Task: estimate the r2SCAN+U+rVV10 result for LiMoO2 (R-3m).
Answer: density 5.61 g/cm^3 and energy relative to competing phases -34 meV per atom

Task: estimate the r²SCAN result for trigonal Cu₁₀Na₄S₉ (P3m1).
Answer: density 4.22 g/cm^3, energy relative to competing phases 44 meV per atom, cohesive energy Ec 3.58 eV atom⁻¹ and N(EF) 0.56 per eV per atom

Q: What does r²SCAN give for rhombohedral Pr₂Si (R3̄m)?
A: The density is 5.09 g/cm^3 and the N(EF) is 0.482 per eV per atom.

Q: What does r2SCAN+rVV10 give for rhombohedral barium zirconium borate (R3̄)?
A: The density is 4.44 g/cm^3, the energy relative to competing phases is -9 meV per atom and the cohesive energy Ec is 7.01 eV atom⁻¹.